Within HSE06, a neutral N vacancy (next to 4 Sc) in CaSc2SiN4 [Cmcm] (48-atom cell) is found to have a theoretical widest band gap in the vicinity of the Fermi level of 1.225 eV and a theoretical HOMO-LUMO gap of 0.000 eV.
Within r2SCAN-L, a neutral O self-interstitial in LiIrBi2O6 [#146] (supercell of 30 atoms) is found to have a DOS near EF (about ±0.4 eV) of 0.393 states/eV per atom.
Within r2SCAN, BaPbFeNbO6 [#216] is found to have a magnetic moment per atom of 0.50 μB per atom.
IrCo7 [#225] was studied in r2SCAN, where its DOS near EF (about ±0.4 eV) equals 0.761 states/eV per atom, its spin polarization near the Fermi level equals -64.34 % and its largest single-site spin moment (m_max) equals 1.996 Bohr magnetons.
Within PBEsol, the (100) surface of FrTl2Cl3 [I4/mmm] (9.4 Å film) is found to have an E_vac − E_VBM of 5.21 eV.
Within rVV10, a two-dimensional crystal of RhGaSe3 [#11] (1-layer) (remark: doubtful: differences from other cells or methods may come from unequal k-meshes, smearings or other settings) is found to have a cleavage energy Ecl of 0.39 J/m^2.
A neutral interstitial O atom in Pd8Ga2Ge [#71] (33-atom supercell, referenced to the pure elements) was studied in PBEsol, where its E_form equals -0.32 eV.
Within LDA, In3Ga3SeTe5 [#8] (remark: doubtful: it includes the strain energy of another functional's geometry) is found to have a formation enthalpy of -0.32 eV/atom.